DFT results

CO adsorbate on Rh(111) / r2SCAN+rVV10//rev-vdW-DF2 (remark: the same calculation in rev-vdW-DF2 missed its lab check on binding energies; the slab's lower magnetic state isn't used) / harmonic ΔG_ads at 200 °C, 10 Pa -1.12 eV / harmonic ΔG_ads at 300 °C, 10 Pa -0.89 eV / harmonic ΔG_ads at 400 °C, 10 Pa -0.65 eV